DFT results

[N12] A15 V3Ni, Zr atom occupying a vanadium lattice site, 1/24 substitution (remark: doubtful: it includes the strain energy of another functional's geometry): substitutional energy = 0.64 eV
[SG4] (1 0 1) Y3CuZn2 surface (space group P4/mmm), film 9.9 angstroms in thickness (remark: doubtful: it includes the strain energy of another functional's geometry): surface energy σ = 1.43 J/m²